Simulation summary

rev-vdW-DF2 run on SiH₃SiH₂SiH₂ adsorbed on I-precovered (5.2 nm⁻²) Si-terminated NbSi₂(10-12), periodic surface cell of 1.53 square nanometres (remark: the layer rearranges into a higher form than its reference, and a lower one may exist) finished: shortest Si(adsorbate)–Si(surface) bond length = 2.32 Å, shortest adsorbate-to-substrate Si–Nb bond distance = 2.95 Å, shortest adsorbate-to-substrate H–Nb bond distance = 2.06 Å, d_max(Si-H) within the adsorbate = 1.60 Å, max. Si-Si bond length (adsorbate) = 2.36 Å
rev-vdW-DF2 run on SiH₃SiH₂ adsorbed on I-precovered (5.9 nm⁻²) Si-terminated Mo₃Si(110), periodic surface cell of 1.35 square nanometres finished: shortest Si(adsorbate)–Si(surface) bond length = 2.37 Å, shortest adsorbate-to-substrate Si–Mo bond distance = 2.52 Å, shortest adsorbate-to-substrate H–Mo bond distance = 1.78 Å, d_max(Si-H) within the adsorbate = 1.84 Å, length of the Si–Si bond in the adsorbed state = 2.35 Å
rev-vdW-DF2 run on SiH₂I on Si-terminated NiSi₂(111) with 5.2 preadsorbed CH₂CHCH₂ per nm², periodic surface cell of 1.15 square nanometres (remark: the surface itself rearranges; the layer has a lower arrangement that the search missed; the search may have missed a lower arrangement of the layer) finished: shortest Si(adsorbate)–Si(surface) bond length = 2.34 Å, d_max(Si-H) within the adsorbate = 1.49 Å, length of the Si–I bond in the adsorbed state = 2.53 Å
rev-vdW-DF2 run on cyclo[C(CH₃)(Si)CHCHCHCH] adsorbate on Si-terminated ZrSi₂(021), Miller indices for c < a < b finished: shortest Si(adsorbate)–Si(surface) bond length = 2.39 Å, shortest adsorbate-to-substrate Si–Zr bond distance = 2.90 Å, max. C-C bond length (adsorbate) = 1.52 Å, length of the C–Si bond in the adsorbed state = 2.01 Å
rev-vdW-DF2 run on SiFI₂ surface species on a Mo₅Si₃(110) slab with silicon termination finished: shortest Si(adsorbate)–Si(surface) bond length = 2.53 Å, shortest adsorbate-to-substrate I–Mo bond distance = 2.83 Å, length of the F–Si bond in the adsorbed state = 1.64 Å, length of the Si–I bond in the adsorbed state = 2.91 Å
rev-vdW-DF2 run on SiH3SiH2SiH2 adsorbed on Si-terminated PtSi(011) (axes b < a < c) precovered with 4.4 PF3 per nm², periodic surface cell of 1.58 square nanometres (remark: an adsorbed state may be short-lived; the layer has a lower arrangement that the search missed; the search may have missed a lower arrangement of the layer) finished: shortest Si(adsorbate)–Si(surface) bond length = 2.38 Å, d_max(Si-H) within the adsorbate = 1.51 Å, max. Si-Si bond length (adsorbate) = 2.36 Å
rev-vdW-DF2 run on SiH₃SiHSiH₃ coadsorbed with a pre-existing C₆H₆ adlayer (1.7 per nm²) on Si-terminated C54-TiSi₂(111), periodic surface cell of 1.82 square nanometres (remark: an adsorbate has partly split) finished: shortest Si(adsorbate)–Si(surface) bond length = 2.41 Å, shortest adsorbate-to-substrate Si–Ti bond distance = 2.64 Å, shortest adsorbate-to-substrate H–Ti bond distance = 1.89 Å, d_max(Si-H) within the adsorbate = 1.64 Å, max. Si-Si bond length (adsorbate) = 2.80 Å
rev-vdW-DF2 run on SiH₂Cl adsorbed at Ni/Si-terminated NiSi(111) with 1.9 nm⁻² of pre-adsorbed Me-amd, 1.54 nm² cell, Me-amd: N,N'-dimethylacetamidinate (remark: the layer rearranges into a higher form than its reference, and a lower one may exist; the search may have missed a lower arrangement of the layer) finished: shortest Si(adsorbate)–Si(surface) bond length = 2.34 Å, length of the Si–H bond in the adsorbed state = 1.50 Å, length of the Si–Cl bond in the adsorbed state = 2.14 Å
rev-vdW-DF2 run on SiH₂I* on Si-terminated tetragonal MoSi₂(112) with Cl* preadsorbed at 8.1 nm⁻², periodic surface cell of 1.24 square nanometres (remark: the surface itself rearranges; the layer rearranges into a lower form than its reference; the layer has a lower arrangement that the search missed; may include a further rebuilding of the surface) finished: shortest Si(adsorbate)–Si(surface) bond length = 2.41 Å, d_max(Si-H) within the adsorbate = 1.49 Å, length of the Si–I bond in the adsorbed state = 2.47 Å
rev-vdW-DF2 run on SiFI/HfSi(210) (Si termination, lattice parameters b < c < a) finished: shortest Si(adsorbate)–Si(surface) bond length = 2.44 Å, shortest adsorbate-to-substrate Si–Hf bond distance = 2.57 Å, shortest adsorbate-to-substrate I–Hf bond distance = 2.96 Å, length of the F–Si bond in the adsorbed state = 1.63 Å, length of the Si–I bond in the adsorbed state = 2.68 Å